Computed values

Crystal, Space group, Functional, Result
mercury beryllium oxide (HgBeO2), I-42d, r2SCAN shifted to the HSE06 gap, refractive index at 589 nm (across c) 2.74; refractive index at 589 nm (along c) 2.36
At3BrCd2, Pmm2, r2SCAN+rVV10 shifted to the HSE06 gap, refractive index at 589 nm (along a) 2.38; refractive index at 589 nm (along b) 2.47; refractive index at 589 nm (along c) 2.40
SrBiCuS3, P21/m, r2SCAN shifted to the HSE06 gap + SOC, refractive index at 589 nm (at 22° from a) 3.08; refractive index at 589 nm (along b) 3.23; refractive index at 589 nm (at 35° from c) 3.42
Cs2GeI4, I4/mmm, r2SCAN+rVV10 shifted to the HSE06 gap, refractive index at 589 nm (across c) 2.95; refractive index at 589 nm (along c) 2.28
Bi2CmO4I, P4/mmm, r2SCAN shifted to the HSE06 gap, refractive index at 589 nm (across c) 2.51; refractive index at 589 nm (along c) 2.39
rubidium gadolinium silver telluride (RbGd2Ag3Te5), Cmcm, r2SCAN+rVV10 shifted to the HSE06 gap, refractive index at 589 nm (along a) 3.45; refractive index at 589 nm (along b) 3.43; refractive index at 589 nm (along c) 3.81
FNa5O16Si4Tm4, I-4, r2SCAN shifted to the HSE06 gap, refractive index at 589 nm (across c) 1.71; refractive index at 589 nm (along c) 1.70
barium cerium aluminum sulfide (BaCeAlS4), P2_1/m, r2SCAN+rVV10 shifted to the HSE06 gap, refractive index at 589 nm (at 20° from b) 2.20; refractive index at 589 nm (at 48° from a) 2.20; refractive index at 589 nm (at 29° from c) 2.24